Calculated properties

CdZr4N3 (P63/mmc) | r²SCAN | V/N: 15 Å^3/atom